cubic CoSi (P2₁3, no. 198), freestanding (100) thin film (t = 1.31 nm), 24 atomic planes, Co/Si-terminated top and bottom, each cut 0.87 Å above the next Co/Si plane, 300 K, J ∥ higher-σ in-plane <100> axis, site-projected within atomic spheres by r2SCAN (remark: magnetic here, unlike the bulk, perhaps spuriously; functionals differ widely on its moments) → proportion of the total ballistic conductance G_bal in atomic plane 19 from the top (a plane of silicon) 0.4 %, proportion of the total ballistic conductance G_bal in atomic plane 20 from the top (a plane of cobalt) 7.6 %, proportion of the total ballistic conductance G_bal in atomic plane 21 from the top (a plane of cobalt) 11.0 %, proportion of the total ballistic conductance G_bal in atomic plane 22 from the top (a plane of silicon) 1.3 %, proportion of the total ballistic conductance G_bal in atomic plane 23 from the top (a plane of silicon) 1.2 %, proportion of the total ballistic conductance G_bal in atomic plane 24 from the top (a plane of cobalt) 6.7 %
cubic Cu (Fm3̄m, no. 225), freestanding (110) thin film (t = 5.06 nm), decomposed using atomic-sphere projections, conduction along [11̄0] at 300 K, film of 40 atomic planes by r2SCAN → layer-resolved ballistic conductance fraction (layer 13 from the top) 2.5 %, layer-resolved ballistic conductance fraction (layer 14 from the top) 2.5 %, layer-resolved ballistic conductance fraction (layer 15 from the top) 2.5 %, layer-resolved ballistic conductance fraction (layer 16 from the top) 2.5 %, layer-resolved ballistic conductance fraction (layer 17 from the top) 2.5 %, layer-resolved ballistic conductance fraction (layer 18 from the top) 2.5 %
cubic RhAl (Pm3̄m, no. 221), freestanding (100) thin film (t = 1.94 nm), 13 atomic layers, Al-terminated on both sides, T = 300 K, transport along [010], projected onto atomic spheres by r2SCAN (remark: magnetic here, unlike the bulk, perhaps spuriously) → proportion of the total ballistic conductance G_bal in atomic plane 7 from the top (a plane of aluminum) 0.9 %
tetragonal WSi₂ (I4/mmm, no. 139), freestanding (110) thin film (t = 0.68 nm), 3 atomic layers thick, top surface covered by an ordered oxygen overlayer at 5.6 atoms nm⁻², T = 300 K, current ∥ [11̄1̄], from atomic-sphere projections by r2SCAN → ballistic conductance fraction on the O adatoms 2.6 %, layer-resolved ballistic conductance fraction (layer 1 from the top, mixed W–Si plane) 28.1 %, layer-resolved ballistic conductance fraction (layer 2 from the top, mixed W–Si plane) 23.3 %, layer-resolved ballistic conductance fraction (layer 3 from the top, mixed W–Si plane) 46.1 %
CuAl2 (I4/mcm), free-standing 0.57 nm thick (110) film, 5 atomic layers, both faces Al-terminated and cut 1.35 Å above the next Al layer, with 4.9 N atoms/nm² adsorbed in an ordered layer on the top face, 300 K, current along [001], by projection on atomic spheres by r2SCAN → ballistic conductance fraction on the N adatoms 11.5 %, proportion of the total ballistic conductance G_bal in atomic plane 1 from the top (a plane of aluminum) 15.8 %, proportion of the total ballistic conductance G_bal in atomic plane 2 from the top (a plane of aluminum) 4.6 %, proportion of the total ballistic conductance G_bal in atomic plane 3 from the top (a plane of copper) 40.4 %, proportion of the total ballistic conductance G_bal in atomic plane 4 from the top (a plane of aluminum) 8.2 %, proportion of the total ballistic conductance G_bal in atomic plane 5 from the top (a plane of aluminum) 19.6 %
cubic CoSi₂ (Fm3̄m, no. 225), freestanding (111) thin film (t = 0.61 nm), 6-atomic-layer slab, Si-terminated on both sides, unrelaxed spacing of 0.77 Å to the subsurface Co layer, ordered N adlayer (8.2 atoms/nm²) on the top surface, T = 300 K, transport along [101̄], projected onto atomic spheres by r2SCAN (remark: the adsorbed layer is unstable against desorbing as molecules) → proportion of the total ballistic conductance G_bal in atomic plane 6 from the top (a plane of silicon) 7.0 %
cubic NiAl (Pm3̄m, no. 221), freestanding (110) thin film (t = 1.21 nm), 6 atomic layers thick, top surface covered by an ordered fluorine overlayer at 8.6 atoms nm⁻², T = 300 K, current ∥ [001], from atomic-sphere projections by r2SCAN → layer-resolved ballistic conductance fraction (layer 6 from the top, mixed Al–Ni plane) 19.6 %
cubic Ta (Im3̄m, no. 229), freestanding (100) thin film (t = 0.66 nm), decomposed using atomic-sphere projections, conduction along [001] at 300 K, film of 4 atomic planes by r2SCAN → layer-resolved ballistic conductance fraction (layer 1 from the top) 34.0 %, layer-resolved ballistic conductance fraction (layer 2 from the top) 16.0 %